Computed values

At the r²SCAN level, indium substituting for tin ($\mathrm{In_{Sn}}$) (4-fold site) in C$_{5}$GeSi$_{4}$Sn$_{2}$ (space group Pm, monoclinic) (1/4 substitution) shows a density of states within about 0.4 eV of the Fermi energy of 0.089 states/eV per atom. According to revTPSS, silicon substituting for gallium ($\mathrm{Si_{Ga}}$) in AuGa (space group Pnma, orthorhombic) (with 25% silicon) (remark: doubtful: the k-mesh, or the interpolation on it, may be too coarse) has a density of states within about 0.4 eV of the Fermi energy of 0.302 states/eV per atom. According to GGA-PBE, carbon substituting for nitrogen ($\mathrm{C_{N}}$) (next to 4 Nb and 2 Ta) in N$_{3}$NbTa$_{2}$ (space group Amm2, orthorhombic) (1/15 substitution) (remark: doubtful) has a density of states within about 0.4 eV of the Fermi energy of 0.170 states/eV per atom. At the LAK level, molybdenum substituting for titanium ($\mathrm{Mo_{Ti}}$) in C$_{2}$NbTi (space group R$\bar{3}$m, rhombohedral) (1/7 substitution) shows a density of states within about 0.4 eV of the Fermi energy of 0.314 states/eV per atom. At the GGA-PBE level, a neutral C interstitial in WRuIr2O8 (space group Cmmm) (24-atom cell) shows a density of states within about 0.4 eV of the Fermi energy of 0.313 states/eV per atom. According to optB86b-vdW, IrRhPt2O8 (space group Immm) has a density of states within about 0.4 eV of the Fermi energy of 0.575 states/eV per atom, a spin polarization around the Fermi energy of -0.15 % and a max. atomic spin moment m$_{s}$ of 0.085 μB. According to LDA, a neutral vacant antimony site ($\mathrm{Va_{Sb}}$) in BiLa$_{2}$Sb (space group R$\bar{3}$m, rhombohedral) (28-atom supercell) has a density of states within about 0.4 eV of the Fermi energy of 0.319 states/eV per atom. According to GGA-PBEsol, aluminum substituting for silicon ($\mathrm{Al_{Si}}$) in NiSi (space group Pmmn, orthorhombic) (1/16 substitution) has a density of states within about 0.4 eV of the Fermi energy of 0.255 states/eV per atom. According to r2SCAN+SOC, F substituting for N (next to 2 Hf and 4 Zr) in HfZr5N6 (space group C2/m) (16.7% F) has a density of states within about 0.4 eV of the Fermi energy of 0.357 states/eV per atom. According to LDA, AgAu$_{5}$Li$_{2}$ (space group C222, orthorhombic) has a density of states within about 0.4 eV of the Fermi energy of 0.237 states/eV per atom and a mixing enthalpy with respect to I4/mmm LiAg$_{3}$ and I4/mmm LiAu$_{3}$ of -16.03 meV/atom. At the GGA-PBEsol level, iron substituting for nickel ($\mathrm{Fe_{Ni}}$) (next to 1 Ge, 6 Ni and 6 Si) in ordered NiGe$_{0.25}$Si$_{0.75}$ (space group R3, rhombohedral) (with 12.5% iron) shows a density of states within about 0.4 eV of the Fermi energy of 0.364 states/eV per atom. According to GGA-PBE, Al substituting for Ge in Ti2SiGe (space group Pmmm) (under -1.2% of biaxial strain in the (100) plane (on the ordered crystal's own axes), 1 in 8) has a density of states within about 0.4 eV of the Fermi energy of 0.669 states/eV per atom. According to GGA-PBEsol, a neutral vacant zirconium site ($\mathrm{Va_{Zr}}$) in MoN$_{2}$Zr (space group P$\bar{6}$m2, hexagonal) (36-atom supercell) has a density of states within about 0.4 eV of the Fermi energy of 0.292 states/eV per atom. According to AM05, Al substituting for Ge in Heusler LiPd2Ge (space group Fm-3m) (12.5% Al) has a density of states within about 0.4 eV of the Fermi energy of 0.451 states/eV per atom. According to r²SCAN, palladium substituting for nickel ($\mathrm{Pd_{Ni}}$) (site 1 of 3) in Co$_{2}$Ni$_{3}$PtSi$_{6}$ (space group Pm, monoclinic) (with 8.33% palladium) has a density of states within about 0.4 eV of the Fermi energy of 0.255 states/eV per atom. At the GGA-PBEsol level, a neutral Te interstitial in ScTaGe2Te2 (space group P4mm) (24-atom cell) shows a density of states within about 0.4 eV of the Fermi energy of 0.399 states/eV per atom.